At the r2SCAN with independent particles and HSE06's gap, at long wavelengths level, monoclinic F₂O₃Rb₆Te₂ (space group Cm, no. 8) shows a static birefringence Δn (IPA) of 0.043 and a static refractive index in the independent-particle approximation of 1.78.